{"formula": "CsOCN", "sg": "Ima2", "xc": "DFT (r2SCAN)", "minimum matching area on GaN(0001) within 2% lattice mismatch [Å²]": 228, "ε_misfit on GaN(0001) (best simple lattice match) [%]": 6.5}
{"formula": "CaLaGa3", "sg": "Cmcm", "xc": "DFT (r2SCAN)", "minimum matching area on GaN(0001) within 2% lattice mismatch [Å²]": 123}